Computed values

[rev-vdW-DF2] outward diffusion of O at the Ru(10-11) surface, the most weakly bound atom of an adsorbed layer of 4.5 O atoms/nm² (3 per cell), with the others left on the surface, from its most stable site up to 2.15 Å deep to that on the surface (remark: not checked against measurements): overall activation energy (no ZPE) = 0.36 eV, zero-point energy (ZPE) contribution to the activation barrier = -0.03 eV, pre-exp. factor (300 °C) = 8.7e+12 s⁻¹
[RPBE on rescaled rev-vdW-DF2 geometries] inward diffusion of N at the stepped Mo(321) surface, the most weakly bound atom of an adsorbed layer of 5.4 N atoms/nm² (3 per cell), with the others left on the surface, from its most stable site on the surface to that up to 2.15 Å deep (remark: not checked against measurements; a whole plane shifted sideways, so it may depend on the slab's size; the highest saddle may be that of a move along the surface; the saddle leads to a state with another adatom moved): overall activation energy (no ZPE) = 1.83 eV
[RPBE//r²SCAN+rVV10] clean monoclinic ZrO2(001) surface, etch step *Zr + *OH + HCl(g) → *Zr-Cl + H2O(g) (HCl turning OH into H2O; once the site has reacted with 1 HCl), 1.07 nm² cell (remark: not checked against measurements; a higher saddle may lie on the way; a lower path may exist; includes a rearrangement after desorption; the reference surface relaxed to a lower form; the surface is metastable, as it has a lower form): overall activation energy (maximum energy rise from any state to any later state, desorption included) = 0.48 eV
[RPBE//r²SCAN+rVV10] (0001) surface of LaF3, ligand transfer F* + BBr3 → Br* + BFBr2, which hands Br to a top La atom (originally bonded to 9 F), 1.33 nm² cell (remark: r2SCAN+rVV10 missed its lab check on barriers; a lower path may exist; a more strongly bound state lies off this path): overall energy barrier, desorption included (largest energy rise from any state to any later state) = 0.32 eV
[RPBE//r²SCAN+rVV10] Ge(111), with one H on each top Ge atom, etch step (*Ge)GeH2(OH) + H(g) → *Ge• + GeH3(OH)(g) (H• breaking the last Ge-Ge back bond), 1.25 nm² cell (remark: r2SCAN+rVV10 missed its lab check on barriers; no saddle was found; semilocal DFT tends to lower or remove radicals' barriers): overall energy barrier, desorption included (largest energy rise from any state to any later state) = 0.04 eV
[rev-vdW-DF2//r²SCAN+rVV10] α-SiO2 (cristobalite) (101) functionalized with 4.9 NH2 groups per nm², etch step (*O)SiF3 + HF(g) + H2O(g) → *OH + H2O(g) + SiF4(g) (HF breaking the last Si-O back bond, with H2O as the proton's relay; once the site has reacted with 2 HF), 1.63 nm² cell (remark: r2SCAN+rVV10 missed its lab check on barriers; a better way to the gas may need less; a higher saddle may lie on the way; a lower path may exist; a proton is already shared or passed in the adsorbed state; the saddle covers only a later part of the step; the surface is metastable, as it has a lower form): overall activation energy (maximum energy rise from any state to any later state, desorption included) = 1.35 eV
[BEEF-vdW on rescaled rev-vdW-DF2 geometries] inward diffusion of F at the Ti(0001) surface, 1.9 F atoms/nm², from its most stable site on the surface to that up to 2.15 Å deep (remark: not checked against measurements; magnetic, but relaxed without spin): overall activation energy (no ZPE) = 2.82 eV
[RPBE on rescaled rev-vdW-DF2 geometries] oxygen outdiffusion at the palladium (111) surface, the most weakly bound atom of an adsorbed layer of 5.0 O atoms/nm² (3 per cell), with the others left on the surface, from its most stable site up to 2.15 Å deep to that on the surface (remark: not checked against measurements): overall activation energy (no ZPE) = 0.07 eV